| compound | case | method | remark | result |
|---|---|---|---|---|
| bilayer LaBr2 | - | r2SCAN+rVV10 | this method failed a lab check: normal stiffness | normal stiffness 37.8 GPa/nm |
| I41/amd Mo2N(101) on P63/mmc LiNbO2(0001) | - | r2SCAN+rVV10 with HSE06 band edges | this method failed a lab check: a barrier's change between two metals on one substrate | electron barrier 1.38 eV; hole barrier 0.97 eV |
| rhombohedral AgScO$_2$(0001)/cubic ZnSe(110) | - | r2SCAN+rVV10 | - | work of separation 1.67 J/m²; shortest distance across 1.87 Å; interface dipole -2.38 eV |
| Ga substituting for Si at the Si(001)/SiO$_2$ interface (dimer-containing model) | 0.42×10¹⁴ atoms/cm² | DFT-r2SCAN | a nearly equal site gives another shift; an idealized interface; this method failed its lab check | segregation energy (from the interior of Si) -0.06 eV |
| hexagonal WC(10$\bar{1}$0)/orthorhombic SrNbO$_3$(010) | - | r2SCAN+rVV10 | - | work of separation 3.23 J/m²; shortest distance across 2.29 Å; contact potential 3.54 eV |
| P-6m2 TaN(10-10) on Fm-3m MgO(100) | - | r2SCAN+rVV10 | - | shortest distance across 2.06 Å; interface dipole 1.99 eV |
| Ta(110)/diamond-type C(111) interface | - | r2SCAN+rVV10 with HSE06 band edges | - | electron barrier 4.11 eV |
| hexagonal Hf$_2$S(0001)/orthorhombic YGe$_3$(001) | - | r2SCAN+rVV10 | - | work of separation 3.12 J/m²; shortest distance across 2.58 Å; contact potential 0.38 eV |
| Al$_{0.7}$Ti$_{0.3}$O$_{1.41}$N$_{0.16}$ gate dielectric on 4H-SiC | - | DFT-r2SCAN | a learned potential made the glass | insulator density 3.079 g/cm³; insulator's optical permittivity 3.427 |
| Al$_x$Ga$_{1-x}$As (x = 0.875)/AlAs$_{1-x}$Sb$_x$ (x = 0.0625) heterojunction, strained to GaAs (001) | - | HSE06+SOC | - | electron barrier from the first layer into the second -0.090 eV; hole barrier from the first layer into the second -0.097 eV; calculated first layer's gap 1.965 eV; calculated second layer's gap 1.778 eV |
| ML ZrSe$_3$ supported on Os(10$\bar{1}$0) | - | r2SCAN+rVV10 | the sheet didn't stay whole | unrelaxed work of separation 2.986 J/m²; spacing 2.057 Å; work function of the contact 5.207 eV; change of vacuum level on adding the sheet 0.195 eV |
| In(101)/MgB$_2$(10$\bar{1}$1) interface | - | r2SCAN+rVV10 | - | work of separation 1.41 J/m²; work of adhesion (at most twice the metal's surface energy) 1.03 J/m²; contact angle 0 degrees; spacing 2.33 Å |
| orthorhombic GeS(100)/orthorhombic PbO(100) | - | r2SCAN+rVV10 | - | work of separation 0.36 J/m²; shortest distance across 3.64 Å; interface dipole 0.17 eV |
| P6422 TaSi2(10-10) on F-43m AlP(110) | - | r2SCAN+rVV10 | this method failed a lab check: work of separation | work of separation 1.94 J/m² |
| amorphous Si0.9Ga0.1O1.67N0.19 on 4H-SiC | - | r2SCAN with hybrid band edges | a learned potential made the glass | hole barrier 2.743 eV |
| GaAs/In0.25Al0.125Ga0.625As0.5P0.5 on GaAs(001) | - | HSE06+SOC | - | electron barrier from the first layer into the second 0.181 eV; hole barrier from the first layer into the second 0.239 eV; calculated first layer's gap 1.304 eV; calculated second layer's gap 1.724 eV |